* Bi3SbSe6 [R3m]: rVV10 formation enthalpy -0.35 eV atom⁻¹
* CsNS3 [R3m]: MS-B86bl (remark: doubtful: it includes the strain energy of another functional's geometry) formation enthalpy 0.05 eV atom⁻¹
* Zn3STe2 [Cmc21]: PBEsol+D3(BJ) (remark: doubtful: it includes the strain energy of another functional's geometry) formation enthalpy -0.47 eV atom⁻¹
* Al3PdTi2 [R-3m]: WC (remark: doubtful: it includes the strain energy of another functional's geometry) formation enthalpy -0.55 eV atom⁻¹
* LiScPb2O6 [R3]: MS0 (remark: doubtful: it includes the strain energy of another functional's geometry) formation enthalpy -1.80 eV atom⁻¹
* Ni2Ta [P6/mmm]: RPA@r²SCAN formation enthalpy -0.11 eV atom⁻¹
* IrCuK2H6 [P-3m1]: vdW-DF-cx formation enthalpy -0.35 eV atom⁻¹
* HfSnSi2O8 [Cmm2]: PBEsol formation enthalpy -2.63 eV atom⁻¹
* PtTa [P4/mmm]: r2SCAN formation enthalpy -0.69 eV atom⁻¹
* AuAgY2Ca2Te6 [Amm2]: PBEsol formation enthalpy -1.15 eV atom⁻¹
* Ga4N3Sb [Pm]: r2SCAN formation enthalpy -0.14 eV atom⁻¹
* ZnAu2Pd2 [I4/mmm]: BEEF-vdW formation enthalpy -0.30 eV atom⁻¹
* PtZrHfTe4S2 [Cm]: LAK (remark: doubtful: it includes the strain energy of another functional's geometry) formation enthalpy -0.76 eV atom⁻¹
* LiBaP [P63/mmc]: PET-MAD-S 1.6 (machine-learned potential) formation enthalpy -1.13 eV atom⁻¹
* ordered NaBr0.75I0.25 [Pm-3m]: SG4 formation enthalpy -1.50 eV atom⁻¹
* ZnNS3 [C2/m]: HSE06+D3(BJ) formation enthalpy 0.07 eV atom⁻¹
* Ag3Ge [Pm-3m]: LDA formation enthalpy 0.08 eV atom⁻¹
* CdRbSbBr5Cl [P1]: PET-OMat-S+D3(BJ) (machine-learned potential) formation enthalpy -1.26 eV atom⁻¹
* ordered Ba0.75Sr0.25NiSi [I4mm]: r2SCAN formation enthalpy -0.52 eV atom⁻¹
* RhLa2CaBa [P4/mmm]: HSE06 (remark: doubtful: it includes the strain energy of another functional's geometry) formation enthalpy -0.36 eV atom⁻¹
* AlIn5As6 [P3m1]: r²SCAN+rVV10 formation enthalpy -0.38 eV atom⁻¹
* BiLaCa2O6 [R-3]: LDA (remark: doubtful: it includes the strain energy of another functional's geometry) formation enthalpy -2.70 eV atom⁻¹
* SnIrCa [P4/nmm]: HSE06 formation enthalpy -0.62 eV atom⁻¹
* Cu3NiAl8 [Pm-3m]: LDA formation enthalpy -0.29 eV atom⁻¹